clean TiN(100) surface, MoO2Cl2 adsorbed on a full inhibitor layer of acetic acid (bound by AcOH → C2H3O2* + ½ H2; 5.6 per nm²), less one molecule per cell,, 1.78 nm² cell; r2SCAN+rVV10 (remark: not checked against measurements); molecular adsorption energy (negative if bound) -3.00 eV
amorphous SiO2 film surface with an areal OH density of 4.1/nm², bis(1-dimethylamino-2-propoxo)nickel adsorbed on a full inhibitor layer of (dimethylamino)trimethylsilane (bound by SiMe3(NMe2) + H* → SiC3H9* + C2H7N; 2.8 per nm²), 1.45 nm² cell; ωB97M-V//r2SCAN+rVV10 (remark: not checked against measurements; crowded by its periodic images; one patch of a glass that a learned potential made; the slab has a lower form); molecular adsorption energy (negative if bound) -0.70 eV